First-principles data

bare copper(111), reaction RuO4 → RuO3* + O* at a full inhibitor layer of diethyl sulfide (bound by Et2S → C4H9S* + ½ H2; 2.7 per nm²), less one molecule per cell,, supercell area of 1.48 nm²; rev-vdW-DF2//r2SCAN+rVV10 (remark: not checked against measurements; its electronic state is in doubt); TS energy relative to separated reactants -2.13 eV; activation energy from the adsorbed state 0.81 eV; E_TS(inhibited) − E_TS(uninhibited), each at its best site -0.34 eV
a-InGaZnO4 with an OH site density of 6.9 sites/nm², reaction HfCl4 → HfCl3* + Cl* at a full inhibitor layer of aniline (bound by aniline + OH* → C6H6N* + H2O; 4.3 per nm²), less one molecule per cell,, supercell area of 1.16 nm²; HSE06-D3(BJ)//r2SCAN+rVV10 (remark: not checked against measurements; from a constrained structure, not a true saddle; one patch of a glass that a learned potential made; the slab has a lower form); TS energy relative to separated reactants -0.72 eV; activation energy from the adsorbed state 0.66 eV; E_TS(inhibited) − E_TS(uninhibited), each at its best site 1.14 eV